Simulation summary

| Crystal | Symmetry | System | Method | Remark | Result |
|---|---|---|---|---|---|
| Ca2AlTiSi2O9F | P1 | at 300 K | r2SCAN meta-GGA | - | cubic forces at classical thermal displacements percent of harmonic 13; four phonon percent of heat carrying phonons scattering 13; tunnelling percent of conductivity 17 |
| orthorhombic Ba3AlP3 | Cmce | T = 300 K | r²SCAN+rVV10 | - | frequency below which heat is carried in 100 nm grains (50%) 36 cm-1; frequency below which heat is carried in 100 nm grains (90%) 90 cm-1 |
| orthorhombic Sr2MgP2 | Cmc21 | - | r²SCAN+rVV10 | - | nearest neighbours (Mg–P) 2.57 Å; nearest neighbours (Sr–P) 2.97 Å |
| Ni8GeSi7 | P-1 | - | r2SCAN meta-GGA | - | rms displacement at 298 K (Si, a) 0.070 Å; rms displacement at 298 K (Si, b) 0.071 Å; rms displacement at 298 K (Si, c) 0.069 Å |
| tetragonal Ag6SiO4(SeO4) | I41/amd | conduction electrons | r²SCAN + spin-orbit coupling | The undoped crystal's own electrons and holes change the coefficient by 10 μV/K or more up to 10¹⁹ per cm³ at 300 K, up to 10²⁰ at 600 K and up to 10²⁰ at 900 K, and the second set's often at heavier doping and lower temperature too. Those values hang on the gap, and on giving electrons and holes the same relaxation time. r2SCAN can close a real gap. HSE06 gives these bands a gap of 0.81 eV | Seebeck coefficient at 900 K (doping 1e+18 per cm³) -80 μV/K; Seebeck coefficient at 900 K (doping 1e+19 per cm³) -84 μV/K; Seebeck coefficient at 900 K (doping 1e+20 per cm³) -112 μV/K; Seebeck coefficient at 900 K (doping 1e+21 per cm³) -57 μV/K |
| trigonal LaMgCuP2 | P3m1 | - | r²SCAN + spin-orbit coupling | The undoped crystal's own electrons and holes change the coefficient by 10 μV/K or more up to 10¹⁸ per cm³ at 600 K and up to 10¹⁹ at 900 K, and the second set's often at heavier doping and lower temperature too. Those values hang on the gap, and on giving electrons and holes the same relaxation time. r2SCAN usually makes a gap too narrow. HSE06 gives these bands a gap of 1.03 eV | undoped Seebeck coefficient (a, 600 K) 4 μV/K; undoped Seebeck coefficient (a, 900 K) -29 μV/K; undoped Seebeck coefficient (c, 600 K) -49 μV/K; undoped Seebeck coefficient (c, 900 K) 38 μV/K |
| cubic lead magnesium tungstate | - | conduction electrons | r²SCAN + spin-orbit coupling | - | Seebeck coefficient at 300 K (doping 1e+18 per cm³) -589 μV/K; Seebeck coefficient at 300 K (doping 1e+19 per cm³) -392 μV/K; Seebeck coefficient at 300 K (doping 1e+20 per cm³) -209 μV/K; Seebeck coefficient at 300 K (doping 1e+21 per cm³) -90 μV/K |
| orthorhombic BaY2NiO5 | Immm | - | r²SCAN+U and HSE06 | - | highest polar longitudinal frequency 801 cm-1 |